According to non-spin-polarized r²SCAN+rVV10//rev-vdW-DF2, the reaction HCHO* → HCO* + H* on Ni2Al3(10-11) (remark: the same calculation in rev-vdW-DF2 missed its lab check; these minima needn't be the lowest) has a forward activation energy from the local minimum immediately preceding the transition state of 0.753 eV and an intrinsic reverse barrier from the local minimum adjoining the transition state on the product side of 0.073 eV.